With PET-OMat-S (machine-learned potential), we obtain for CaCo$_2$Si$_2$N (#139) a lowest zone-center optical phonon frequency (negative if imaginary) of 145.8 1/cm.